DFT results

When the reaction Sc(Me-amd)(Cp)* → Sc(Cp)* + Me-amd* on Sc/Si-terminated ScSi(010) (axes c < a < b) (Me-amd: N,N'-dimethylacetamidinate) is calculated with rev-vdW-DF2, the stretched Sc-N bond length in the TS geometry (bond breaking) is 4.10 Å, the imaginary frequency of the transition state (magnitude, rigid slab) is 28 cm⁻¹, the net Bader charge of the adsorbate at the transition state is -0.49 e and the ZPVE correction to the forward barrier height is 0.03 eV.